Simulation summary

reaction of adsorbed cyclo[CCHCH(O)CHCHCH] with adsorbed O to adsorbed cyclo[CCCH(O)CHCHCH] and OH on Ir(211) by rev-vdW-DF2 (remark: this method missed its lab check) → barrier height from the separately adsorbed reactants 1.54 eV
the reaction CH3C(C)CHC(CH)CH3* + O* → CH3C(C)CHC(C)CH3* + OH* on Ru(0001) by r2SCAN+rVV10//rev-vdW-DF2 (remark: the same calculation in rev-vdW-DF2 missed its lab check) → barrier height from the separately adsorbed reactants 1.53 eV
the reaction WCp2* + O* → W(Cp)* + cyclo[CH(O)CHCHCHCH]* on W(110) by RPBE//rev-vdW-DF2 (remark: the saddle is only one stage's, and another may be higher; DFT didn't follow the whole path) → barrier height from the separately adsorbed reactants 2.28 eV
reaction Mo((CH3)3CN)* + O* → Mo(CH3C(CH2)(CH3)N)* + OH* on Mo(321) by r2SCAN+rVV10//rev-vdW-DF2 (remark: the same calculation in rev-vdW-DF2 missed its lab check) → barrier height from the separately adsorbed reactants 1.72 eV
reaction Rh(acac)(cod)* + O* → Rh(CH3C(O)CHC(CH2)O)(cod)* + OH* on Rh(111), acac: acetylacetonate, cod: 1,5-cyclooctadiene by optB88-vdW//rev-vdW-DF2 (remark: the same calculation in rev-vdW-DF2 missed its lab check) → barrier height from the separately adsorbed reactants 1.05 eV
surface reaction H2O(ads) + I(ads) → HI(ads) + OH(ads) on γ-TiAl(110), Al-terminated by RPBE//rev-vdW-DF2 (remark: a lower minimum lies just before the saddle) → barrier height from the separately adsorbed reactants 0.72 eV
the reaction H2* + Br* → HBr* + H* on Si-terminated C49-TiSi2(021) (axes a < c < b) by RPBE//rev-vdW-DF2 → barrier height from the separately adsorbed reactants 1.48 eV